Simulation summary

When HfTaH4 (P4/mmm, tetragonal) is calculated with r2SCAN, the enthalpy of formation is -0.31 eV atom⁻¹.